We ran r2SCAN shifted to the HSE06 gap on monoclinic Rb4Bi2O5 (Cm) and found that its refractive index n (λ → ∞) is 1.81, its clamped-ion dielectric permittivity ε(∞) is 3.29, its real part of the complex refractive index at 589 nm is 1.87, its optical anisotropy Δn in the long-wavelength limit is 0.075, its birefringence at 589 nm is 0.087 and its Abbe number is 19.
We ran r2SCAN on rhombohedral Sc2NbC2 (R-3m) and found that its color coordinate L* is 71, its colour parameter a* is 1, its CIELAB b* (+ yellow, − blue) is 11 and its chroma in the CIE L*a*b* colour space is 11.